Formula & Method & Remark & log10 kb (s⁻¹ per site, unit coverages) at 300 °C \\
\hline
reaction RhCp(CO)2* → RhCp(CO)* + CO* on Rh(111) & harmonic transition-state theory on optB88-vdW//rev-vdW-DF2 & the same calculation in rev-vdW-DF2 missed its lab check on barriers; an adsorbate's ring lies on the surface, and has nearly left its metal; it probably has a faster way to split & 8.3 \\